{"formula": "O vacancy with added H near the interface of SiO2 on the polar faces of 4H-SiC", "case": "0.9 Å deep in amorphous SiO2 measured from interface 1, SiO2 on the (0001) Si face of 4H-SiC", "xc": "HISS", "remark": "one site in one model; the passivant doesn't stay bonded at the defect; the same calculation in HSE06 missed its lab check", "(+1/0) charge transition level above the VBM of 4H-SiC [eV]": 1.88, "(0/-1) charge transition level above the VBM of 4H-SiC [eV]": 3.07}
{"formula": "interstitially incorporated H close to where the Al2O3 film meets the 4H-SiC(0001) substrate", "case": "3.7 Å into the amorphous Al2O3 from interface 1, the Si face, (0001), of 4H-SiC against Al2O3, bonded to 1 O at charge +1, bonded to 2 Al at charge -1", "xc": "TASK", "remark": "one site in one model; its depth differs with its charge; the same calculation in HSE06 missed its lab check", "(+1/-1) charge transition level above the VBM of 4H-SiC [eV]": 1.90}